{"compound": "Cd2PdK2Cl8", "space_group": "#12", "method": "r2SCAN", "remark": "doubtful", "average electron effective mass [m_e]": 3.31}
{"compound": "AlGa4In2As7", "space_group": "#160", "method": "r2SCAN", "theoretical E_gap [eV]": 0.45}
{"compound": "ordered ZnSn2Se2.5Te0.5", "space_group": "#156", "method": "PET-OMAD-S (machine-learned potential)", "stiffness matrix element C11 [GPa]": 34.82, "stiffness matrix element C12 [GPa]": 64.15, "stiffness matrix element C13 [GPa]": 29.52, "stiffness matrix element C33 [GPa]": 55.96, "stiffness matrix element C44 [GPa]": -33.46}
{"compound": "FeCrW", "space_group": "#74", "method": "PET-OMat-S (machine-learned potential)", "remark": "without LO-TO splitting", "ω_max(Γ) [1/cm]": 355}
{"compound": "ZrTe3 (zirconium tritelluride)", "space_group": "#129", "method": "MACE-MPA-0 (machine-learned potential)", "E_form [eV per atom]": -0.43}
{"compound": "AuPd7", "space_group": "#225", "method": "PET-MAD-S 1.6 (machine-learned potential)", "E_form [eV per atom]": -0.01}
{"compound": "ordered Na2Li2Hf0.5Ti0.5O4", "space_group": "#2", "method": "r2SCAN", "volume per atom [Å3/atom]": 11.3}
{"compound": "TiSiC2", "space_group": "P63mc", "system": "+1.5% uniaxial strain along [11-20]", "method": "GW (G0W0 from PBE)", "theoretical direct gap Eg,dir [eV]": 1.697}
{"compound": "ordered SnCdTe0.75Se1.25", "space_group": "#35", "method": "HSE06", "theoretical direct gap Eg,dir [eV]": 1.144}
{"compound": "CsRbNa2Cd2O4", "space_group": "C2", "method": "TM", "theoretical direct gap Eg,dir [eV]": 1.319}
{"compound": "CaAg2SnSe4", "space_group": "I-42m", "system": "on the lattice of CaAg2SnS4", "method": "evGW0@r2SCAN", "theoretical direct gap Eg,dir [eV]": 1.866}
{"compound": "CuNi2", "space_group": "#164", "system": "+1.5% equibiaxial strain in (0001), other strain components zero", "method": "revTPSS", "density of states within about 0.2 eV of the Fermi energy [states/eV per atom]": 1.268, "avg. Fermi velocity vF [10⁵ m/s]": 2.627, "spin polarization near the Fermi level [%]": -69.86, "maximum spin magnetic moment on a single atom [μB]": 0.510, "strain energy [meV per atom]": 5.962, "mean in-plane stress (negative in compression) [GPa]": 7.134}